Simulation summary

According to r2SCAN+rVV10, NpO2Br2 (space group I4/mmm) has an absolute local spin moment on Np including SOC of 1.04 μB.
At the r²SCAN level, TiMnCuS4 (space group Imma, No. 74) shows an average Cu Bader charge of 0.63 e, an average Mn Bader charge of 1.33 e, an average Ti Bader charge of 1.84 e and an average S Bader charge of -0.95 e.
According to r²SCAN, AlGaLa2 (space group P4/mmm, No. 123) has an electronic DOS at the Fermi energy of 0.34 per eV per atom.
According to r²SCAN, AlAu2LaSi (space group P4/nmm, No. 129) (remark: metallic, and in good metals electrons carry most of the heat) has a Pugh's ductility index (B/G) of 2.17, a longitudinal wave velocity of 4.31 km/s, a shear-wave speed c_s of 2.31 km/s, a mean sound velocity v_m of 2.58 km/s, a characteristic Debye temperature Θ of 282 K and a minimum lattice thermal conductivity of 0.67 W/m·K.
According to r²SCAN, In3AgPt4Ba2 (space group P-4m2, No. 115) has an energy width ΔE of the hyperbolic window of 0.00 eV and a mean imaginary part of the interband dielectric function from 800 to 2500 nm of 32.
According to r²SCAN, Zn6Zr3Sc (space group P2_1/m, No. 11) has a maximum ρλ over the transport axes of 38.2 ×10⁻¹⁶ Ω m².
At the r2SCAN+U level, PuLiRb2Cl6 (space group Fm-3m, No. 225) shows an EFG tensor eigenvalue V_zz for Rb of 0.005 ×10²¹ V/m², a (V_xx − V_yy)/V_zz at the Rb site of 0.00, a Rb quadrupolar coupling magnitude of 0.016 MHz, a Rb NQR frequency ν_NQR (highest line) of 0.008 MHz, an EFG tensor eigenvalue V_zz for Li of -0.014 ×10²¹ V/m² and a (V_xx − V_yy)/V_zz at the Li site of 0.00.
At the r²SCAN level, InAu2Ca2 (space group Immm, No. 71) shows a maximum ρλ over the transport axes of 20.7 ×10⁻¹⁶ Ω m².